DFT results

Formula & Space group & Functional & Volume [Å3/atom] \\
\hline
Ag2GaAlSe4 & I-42m, No. 121 & DFT (PBEsol) & 24.2 \\
Ta2V & P4/nmm, No. 129 & HSE06 hybrid DFT & 16.6 \\